First-principles data

Within r2SCAN+rVV10, the reaction Si-Si + HBr → Si-Br + H-Si of one molecule with one Si-Si bond in hydrogenated amorphous silicon, with 10% H (modelled as H12Si108) (at one 2.35 Å bond picked as typical, with the attacked Si bonded to 4 Si, and the leaving Si to 4 Si at angles of 98°, 100° and 102° to the bond, in the product) (remark: a learned potential made the glass; the molecule splits at another bond first) is found to have a d(Si_attacked–Si_leaving) of 3.81 Å, a d(Si–Br) between the attacked atom and the Br from the molecule of 2.30 Å, a separation of the migrating hydrogen from the molecule-derived bromine of 4.37 Å and an internuclear distance r from the migrating H to the leaving-group Si of 1.50 Å.